First-principles data

HSE06-D3//r2SCAN+rVV10 gives the MoO₂Cl₂/monoclinic ZrO₂(1̄11) adsorption system, bare surface (molecular adsorption, coverage 0.75 nm⁻²) (remark: not checked against measurements; at best metastable, as a reacted form is lower in r2SCAN+rVV10) an adsorption energy, defined as E(adsorbate/surface) − E(surface) − E(free adsorbate) of -3.12 eV.
ωB97M-V//ωB97X-D3(BJ) gives the gas-phase dissociative ionization e⁻ + Se(CF3) → Se + CF3⁺ + 2 e⁻ (remark: not checked against measurements) a reaction threshold energy from thermochemistry at 0 K of 11.59 eV.
B3LYP-D4/C-PCM with no outer waters predicts that the aqueous [Ru(OH)(H₂O)₅]⁺ ion (singlet octahedral complex) has a Ru–O_OH distance of 2.067 Å, a shortest Ru–O_w bond distance of 2.146 Å and a largest Ru–O_w bond distance of 2.213 Å.
DD-PBE0 on HSE06 geometries predicts that Hᵢ in monoclinic HfZrO₄ (Pc) (polar orthorhombic phase, Hf and Zr in alternate (001) planes, charge 0, spin 1/2, about C1 symmetry, nucleus: H with 1 O at 1.01 Å, 2 Hf at 2.41 to 2.43 Å and 1 Zr at 2.56 Å, part of the defect, 2.56 Å from the atom with the most spin) (remark: this charge is never the stable one) has a ¹H Fermi contact coupling of 20.3 MHz, an electron–nuclear dipolar coupling A_dip of ¹H (A∥ = A_iso + 2A_dip) of 17.9 MHz and a net spin within the atom's Voronoi cell of 0.208 electrons.